KCaBr3 in Pnma, (001) surface, ending in 2 Br over Br | r²SCAN+rVV10 | displacement of surface bromine atoms away from the middle of the slab -0.03 angstrom
Sn3(PO4)2 in P21/c, (10-2) surface, ending in O over O and 2 Sn, from the bulk band edges | hybrid DFT (HSE06) | valence band maximum below the vacuum level 6.70 eV